Simulation summary

When the reaction RuO4 → RuO3* + O* at a full inhibitor layer of aniline (bound by aniline → C6H6N* + ½ H2; 1.9 per nm²), less one molecule per cell, on clean Ru(0001) (cell footprint 1.57 nm²) is calculated with optB88-vdW//r²SCAN+rVV10 (remark: not checked against measurements; its electronic state is in doubt), the reaction energy (from the separated reactants to the adsorbed products) is -4.86 eV. When the adsorbed Cl atom on suspended monolayer SnSe with the puckered, black-phosphorus-like structure is calculated with rev-vdW-DF2, the most stable charge with Fermi level in mid gap is -1 e. We ran rev-vdW-DF2 on the band of the rock of SiH3 bonded to Si (mixed with the motion of the slab's own bonds; 4 modes per cell) at the reacting site after the step Si2H6(g) → SiH3* + SiH3* (at the two atoms of one dimer (bare Si and bare Si)) on otherwise H-covered Si(001)-2×1 (2.4 nm² cell) (remark: not checked against measurements; the product may have lower forms) and found that its infrared intensity (per cell, field normal to the surface) is 0.8 km/mol. We ran rev-vdW-DF2//r²SCAN+rVV10 on the reaction O-H* + Ru(cymene)(chd) → O-Ru(cymene)(chd·H)* (Ru(cymene)(chd) = (1,3-cyclohexadiene)(p-cymene)ruthenium) at a full inhibitor layer of bis(dimethylamino)dimethylsilane (bound by SiMe2(NMe2)2 + H* → SiC4H12N* + C2H7N; 2.1 per nm²), less one molecule per cell, on amorphous SiO2 with 4.1 OH per nm² (1.45 nm² cell) (remark: not checked against measurements; one patch of a glass that a learned potential made; the reference layer relaxed to a lower form; the slab has a lower form) and found that its transition-state energy (relative to the separated reactants) is -0.01 eV, its activation barrier (from the adsorbed state) is 0.85 eV, its shift of the transition-state energy by the inhibitor (inhibited less uninhibited surface, each at its best site) is 0.47 eV and its reaction energy (from the separated reactants to the adsorbed products) is -0.09 eV.